Calculated properties

Task: estimate the LC-ωPBE-D3(BJ)/SMD//B3LYP-D4 result for H₂SO₄-promoted Si–N hydrolysis of the silicon nitride model cluster Si(NH₂)₂F-NHSiH₃ in water (with 3 extra water molecules treated explicitly, 1 mol L⁻¹ preassembled etchant, via an associative pathway) (remark: this method missed its lab check).
Answer: Gibbs free energy of the reactant complex relative to the separated reactants at 25 °C -0.6 kJ/mol, ΔG of the first intermediate (adduct) vs. separated reactants at 25 °C -40.5 kJ/mol, Gibbs free energy of TS2 (2 H transfers) relative to the separated reactants at 25 °C -29.9 kJ/mol, free energy of intermediate 2 (an adduct) with respect to the isolated reactants at 25 °C -67.7 kJ/mol, Gibbs energy ΔG of transition state 3 (silicon–oxygen bond formation) at 25 °C with respect to the reactants at infinite separation -59.0 kJ/mol and Gibbs energy of the third reaction intermediate (adduct) minus the summed Gibbs energies of the individual reactants at 25 °C -78.4 kJ/mol

Q: What does PBE0-D3(BJ)/SMD//B3LYP-D4 give for neutral Si–N hydrolysis of Si(NH₂)(OH)₂-NHSiH₃ (Si3N4 cluster model) in water (associative reaction in pure water with 3 more waters included explicitly) (remark: this method missed its lab check)?
A: The Gibbs free energy of the reactant complex relative to the separated reactants at 25 °C is 10.5 kJ/mol, the Gibbs activation energy ΔG‡ of TS1 measured from the separate reactants (2 H transfers with formation of the Si-O bond, 25 °C) is 44.7 kJ/mol, the ΔG of the first intermediate (adduct) vs. separated reactants at 25 °C is -8.2 kJ/mol, the G_rel of the 2nd TS (H transfer, 25 °C, reference: reactants at infinite separation) is 25.5 kJ/mol, the free energy of intermediate 2 (an adduct) with respect to the isolated reactants at 25 °C is 26.7 kJ/mol and the Gibbs energy of the third reaction intermediate (adduct) minus the summed Gibbs energies of the individual reactants at 25 °C is 14.7 kJ/mol.

Q: What does ωB97M-V/C-PCM//B3LYP-D4 give for the cleavage of the Si–N bond of the silicon nitride cluster model Si(OH)₃-N(SiH₃)₂ by NH₃ in aqueous solution (3 additional explicit water molecules, 1 M etchant, associative mechanism) (remark: this method missed its lab check)?
A: The Gibbs free energy of the reactant complex relative to the separated reactants at 25 °C is 22.7 kJ/mol, the activation free energy from the separated reactants to the first transition state (Si–N bond formation) at 25 °C is 113.8 kJ/mol, the G(adduct intermediate) − G(separated reactants) at 25 °C is 98.0 kJ/mol and the ΔG of the product complex vs. separated reactants (25 °C) is 25.0 kJ/mol.

Q: What does r2SCAN-D4/SMD//B3LYP-D4 give for the aqueous cleavage of the Ge-O bond of Ge(GeH3)3-OGeH3 (a cluster model of germanium's native oxide) by water (adduct-free direct route in pure H₂O, 3 explicit waters in addition to the reactants) (remark: this method missed its lab check)?
A: The Gibbs free energy of the reactant complex relative to the separated reactants at 25 °C is 9.4 kJ/mol, the G(TS) − G(separated reactants) at 25 °C for forming Ge-O, breaking Ge-O and transferring 4 H is 92.4 kJ/mol and the ΔG of the product complex vs. separated reactants (25 °C) is 18.4 kJ/mol.

Q: What does ωB97M-V/SMD//B3LYP-D4 give for the aqueous cleavage of the Ti-O bond of Ti(OH)3-OTi(OH)3 (a cluster model of TiO2) by H2SO4 (3 further explicit waters, etchant at 1 mol/L, its parts already together, a path on which the metal first binds the new group) (remark: this method missed its lab check; includes the metal's uptake of water; the metal may hold too few waters; forms with a further bridge, which can be much lower, were left out)?
A: The Gibbs free energy of the reactant complex relative to the separated reactants at 25 °C is -17.9 kJ/mol, the activation free energy from the separated reactants to the first transition state (Ti–O bond formation) at 25 °C is 26.4 kJ/mol, the relative Gibbs energy ΔG of the intermediate (bond uncleaved, incoming non-water group bound to the metal, 25 °C, separated reactants as zero) is -34.9 kJ/mol and the ΔG of the product complex vs. separated reactants (25 °C) is -12.4 kJ/mol.

Task: estimate the DLPNO-CCSD(T)/CBS//B3LYP-D4 plus ωB97M-V/SMD solvation result for the NH₃-assisted hydrolysis of the Si–Si bond in the silicon cluster model SiH₂(SiH₃)-SiH₃ in aqueous solution (3 additional explicit water molecules, 1 M etchant, associative mechanism) (remark: this method missed its lab check).
Answer: Gibbs free energy of the reactant complex relative to the separated reactants at 25 °C 32.3 kJ/mol, activation free energy from the separated reactants to the first transition state (Si–O bond formation) at 25 °C 92.8 kJ/mol, ΔG of the first intermediate (adduct) vs. separated reactants at 25 °C 87.1 kJ/mol, ΔG‡ of TS2 (Si–Si scission, 25 °C) measured from the separated reactants 100.4 kJ/mol, Gibbs free energy of the second intermediate (bond cleaved, new group on the central atom) relative to the separated reactants at 25 °C 86.1 kJ/mol and Gibbs free energy of TS3 (H transfer) relative to the separated reactants at 25 °C 88.6 kJ/mol

Task: estimate the ωB97M-V/SMD//B3LYP-D4 result for the aqueous cleavage of the Ge-Si bond of Ge(OSiH3)(SiH3)2-SiH3 (a cluster model of SiGe under its native oxide) by water (adduct-free direct route in pure H₂O, 3 explicit waters in addition to the reactants) (remark: this method missed its lab check).
Answer: Gibbs free energy of the reactant complex relative to the separated reactants at 25 °C 21.7 kJ/mol, free energy of activation (ΔG‡) measured from the separate reactants for Ge-Si bond rupture accompanied by Ge-O bond formation and hydrogen transfer at 25 °C 165.1 kJ/mol and ΔG of the product complex vs. separated reactants (25 °C) 0.0 kJ/mol

Task: estimate the DLPNO-CCSD(T)/CBS//B3LYP-D4 plus ωB97M-V/SMD solvation result for HF₂⁻-induced splitting of SiH₂(OH)-GeH₃ (SiGe model cluster) at its Si–Ge bond under aqueous conditions (3 additional explicit water molecules, 1 M etchant, associative mechanism) (remark: this method missed its lab check).
Answer: Gibbs free energy of the reactant complex relative to the separated reactants at 25 °C 20.1 kJ/mol, Gibbs activation energy ΔG‡ of TS1 measured from the separate reactants (2 H transfers with formation of the Si-F bond, 25 °C) 59.6 kJ/mol, ΔG of the first intermediate (adduct) vs. separated reactants at 25 °C 33.1 kJ/mol, Gibbs free energy of TS2 (Si–Ge bond cleavage) relative to the separated reactants at 25 °C 46.8 kJ/mol, Gibbs free energy of the second intermediate (bond cleaved, new group on the central atom) relative to the separated reactants at 25 °C 30.2 kJ/mol and Gibbs free energy of TS3 (H transfer) relative to the separated reactants at 25 °C 50.1 kJ/mol

Task: estimate the ωB97M-V/C-PCM//B3LYP-D4 result for the aqueous cleavage of the Si-O bond of SiH(SiH3)2-OH (a cluster model of silicon) by HF with H3O⁺ (with 3 extra water molecules treated explicitly, 1 mol L⁻¹ preassembled etchant, via an associative pathway) (remark: this method missed its lab check).
Answer: Gibbs free energy of the reactant complex relative to the separated reactants at 25 °C 32.8 kJ/mol, Gibbs activation energy ΔG‡ of TS1 measured from the separate reactants (3 H transfers with formation of the Si-F bond, 25 °C) 46.2 kJ/mol, G(adduct intermediate) − G(separated reactants) at 25 °C 23.9 kJ/mol and ΔG of the product complex vs. separated reactants (25 °C) 2.3 kJ/mol

Q: What does ωB97M-V/SMD//B3LYP-D4 give for the aqueous cleavage of the Si-Si bond of SiH2(OH)-SiH2CH3 (a cluster model of carbon-doped silicon) by HF (3 additional explicit water molecules, 1 M etchant, associative mechanism) (remark: this method missed its lab check)?
A: The Gibbs free energy of the reactant complex relative to the separated reactants at 25 °C is 21.5 kJ/mol, the G(adduct intermediate) − G(separated reactants) at 25 °C is 61.0 kJ/mol, the relative Gibbs free energy of transition state 2 at 25 °C (Si–Si bond cleavage and H transfer, separated reactants taken as zero) is 103.1 kJ/mol and the ΔG of the product complex vs. separated reactants (25 °C) is -106.1 kJ/mol.

Q: What does r2SCAN-D4/SMD//B3LYP-D4 give for the aqueous cleavage of the Ge-S bond of GeH2(OH)-SGeH3 (a cluster model of GeS2) by water (3 further explicit waters, in pure water, associative path) (remark: this method missed its lab check)?
A: The Gibbs free energy of the reactant complex relative to the separated reactants at 25 °C is 13.1 kJ/mol, the Gibbs activation energy ΔG‡ of TS1 measured from the separate reactants (3 H transfers with formation of the Ge-O bond, 25 °C) is 73.6 kJ/mol, the G(adduct intermediate) − G(separated reactants) at 25 °C is 78.7 kJ/mol and the ΔG of the product complex vs. separated reactants (25 °C) is 36.3 kJ/mol.

Q: What does LC-ωPBE-D3(BJ)/SMD//B3LYP-D4 give for the aqueous cleavage of the Zn-O bond of Zn(OH)(H2O)2-OGa(OH)2(H2O) (a cluster model of an oxide of In, Ga, Zn or Sn, such as IGZO or ITO) by HF with H3O⁺ (3 further explicit waters, etchant at 1 mol/L, its parts already together, a path on which the metal first binds the new group) (remark: this method missed its lab check; includes the metal's uptake of water; the metal may hold too few waters; forms with a further bridge, which can be much lower, were left out)?
A: The Gibbs free energy of the reactant complex relative to the separated reactants at 25 °C is -64.5 kJ/mol, the activation free energy from the separated reactants to the first transition state (Zn–F bond formation) at 25 °C is -38.5 kJ/mol, the relative Gibbs energy ΔG of the intermediate (bond uncleaved, incoming non-water group bound to the metal, 25 °C, separated reactants as zero) is -61.4 kJ/mol, the Gibbs free energy of TS2 (Zn–O bond cleavage) relative to the separated reactants at 25 °C is -46.5 kJ/mol and the ΔG of the product complex vs. separated reactants (25 °C) is -59.5 kJ/mol.